| formula | space group | system | functional | result |
|---|---|---|---|---|
| FeCoNi₂ | P3̄m1, No. 164 | - | MEAM (force field) | bulk elastic modulus 200 GPa |
| V₂RhC(112̄0) slab | P6₃/mmc, No. 194 | thickness t = 7.1 Å | DFT (LDA) | N(E) within ~0.2 eV of EF 0.904 states/eV per atom |